Calculated properties

MgMoPd6 (P4/mmm, no. 123) / r2SCAN+SOC / density of states within about 0.4 eV of the Fermi energy 0.548 states/eV per atom
Ni3AuSb8 (R-3, no. 148), Ni_Sb^0 (next to 3 Ni and 1 Sb), calculated in a cell of 48 atoms / HSE06 / density of states within about 0.4 eV of the Fermi energy 0.335 states/eV per atom
Zr4Te5S3 (Cm) / r2SCAN+D3(BJ) / density of states within about 0.4 eV of the Fermi energy 0.199 states/eV per atom / ZrTe2–ZrS2 mixing energy (P63mc endmembers as reference) 17.11 meV per atom
Mg3Sc4Ru (P4/mmm, no. 123), Ar_i^0, calculated in a cell of 32 atoms / r2SCAN / density of states within about 0.4 eV of the Fermi energy 0.713 states/eV per atom
Mg5Ga4Al4 (P-1, no. 2) / r2SCAN / density of states within about 0.4 eV of the Fermi energy 0.349 states/eV per atom
BaCuO2 (P3121, no. 152), O_i^0, calculated in a cell of 36 atoms / HISS / density of states within about 0.4 eV of the Fermi energy 0.197 states/eV per atom
Ba2SrAu (P4/mmm, no. 123) / r2SCAN-L / density of states within about 0.4 eV of the Fermi energy 1.064 states/eV per atom
Ta4AlC3 MAX phase, Au_Al, Au doping level: 25% / PBEsol / density of states within about 0.4 eV of the Fermi energy 0.314 states/eV per atom
ordered LaCuGe0.5Sn0.5 (P-6m2, no. 187) / r2SCAN / density of states within about 0.4 eV of the Fermi energy 0.427 states/eV per atom
EuFe4Sb12 (Im-3, no. 204), Fe_Sb^0, calculated in a cell of 34 atoms / PBEsol (remark: not the ground state; doubtful) / density of states within about 0.4 eV of the Fermi energy 0.850 states/eV per atom / spin polarisation of the electronic states near the Fermi level 51.27 % / total spin moment m_s of the cell 13.06 μ_B / largest local magnetic moment (spin contribution) 6.828 μ_B
ordered W0.5Mo0.5Te2 (Pmn21, no. 31), As_Te (site 1 of 4), As doping level: 12.5% / rev-vdW-DF2 / density of states within about 0.4 eV of the Fermi energy 0.363 states/eV per atom
Mg2ScWO6 (R3, no. 146), Ca_Mg (site 2 of 2), 1/8 substitution / HSE06 (remark: doubtful: the cells may be in different spin or electronic states, so their differences needn't come from the stated change) / density of states within about 0.4 eV of the Fermi energy 0.316 states/eV per atom
Ti7Nb3Ga3Sb3 (P-62m, no. 189), Ga_Sb^0, calculated in a cell of 32 atoms / r2SCAN+SOC / density of states within about 0.4 eV of the Fermi energy 0.787 states/eV per atom
CaNi3Si2 (P6/mmm, no. 191) / rMS-RPBEl / density of states within about 0.4 eV of the Fermi energy 0.538 states/eV per atom
Mo2W6Cr (Immm, no. 71) / r2SCAN / density of states within about 0.4 eV of the Fermi energy 0.502 states/eV per atom / Mo8Cr–W8Cr mixing energy (I4/mmm endmembers as reference) -2.935 meV per atom
ordered HfS1.25Se0.5Te0.25 (Cm, no. 8) / MS-PBEl (remark: doubtful: the average over energy may be far from the value at the Fermi level itself, and can even change the other way) / density of states within about 0.4 eV of the Fermi energy 0.161 states/eV per atom